| Compound | Space group | Functional | Electron-phonon mass enhancement parameter λ at the r2SCAN level |
|---|---|---|---|
| ScTi3N4 | R-3m | linear response in r2SCAN | 0.61 |
| Pr3Re2N6 | I4/mmm | linear response in r2SCAN | 1.59 |
| ErCoIn5 | P4/mmm | linear response in r2SCAN | 0.21 |